DFT results

DFT-PBE gives a (11-20)-oriented IrPd surface (R-3m, No. 166) (8.2 Å slab) a work function φ of 4.74 eV. DFT (LDA) gives a 2D form of AlBCO (P3m1, No. 156) (1 ML) a calculated electronic band gap of 1.25 eV. MACE-MPA-0 (machine-learned potential) predicts that a neutral oxygen vacancy defect (Vac(O)) (next to 2 Ti) in ordered Hf0.5Ti0.5O2 (Pmc2_1, No. 26) (vs. pure elements, 24 atoms/cell) (remark: doubtful) has an E_form of 5.46 eV. r²SCAN+D3(BJ) gives Bi3SbS2Te4 (Cm) a mean atomic volume of 31.3 Å³ per atom.